{"compound": "chalcostibite copper antimony disulphide", "space_group": "Pnma, orthorhombic", "method": "r2SCAN+D4", "minimum splitting between the top two valence bands near the VBM [eV]": 0.00, "effective hole mass mh* along the direction of smallest mass [m_0]": 2.01, "hole effective mass in the heaviest direction [m_0]": 3.41, "splitting between the top two valence bands at the VBM [eV]": 0.13, "conduction-band effective mass ratio in the layer plane (heaviest to lightest direction)": 1.3, "smallest principal electron effective mass in the layer plane [m_0]": 0.41}
{"compound": "Mo2WSe6", "space_group": "P3m1, trigonal", "method": "r2SCAN+D4", "minimum splitting between the top two valence bands near the VBM [eV]": 0.09, "effective hole mass mh* along the direction of smallest mass [m_0]": 0.87, "hole effective mass in the heaviest direction [m_0]": 2.01, "splitting between the top two valence bands at the VBM [eV]": 0.39, "mean in-plane effective mass of electrons me* [m_0]": 0.68}
{"compound": "Li2BiSeBr3", "space_group": "P3m1", "method": "r2SCAN+D4", "minimum splitting between the top two valence bands near the VBM [eV]": 0.65, "effective hole mass mh* along the direction of smallest mass [m_0]": 1.99, "hole effective mass in the heaviest direction [m_0]": 7.40, "splitting between the top two valence bands at the VBM [eV]": 0.90, "average in-plane mh* [m_0]": 1.99}
{"compound": "stibnite diantimony trisulfide", "space_group": "Pnma, orthorhombic", "method": "r2SCAN+D4", "minimum splitting between the top two valence bands near the VBM [eV]": 0.00, "effective hole mass mh* along the direction of smallest mass [m_0]": 0.82, "hole effective mass in the heaviest direction [m_0]": 1.87, "splitting between the top two valence bands at the VBM [eV]": 0.17, "absolute CBM offset between spin channels [eV]": 0.00, "absolute VBM offset between spin channels [eV]": 0.00}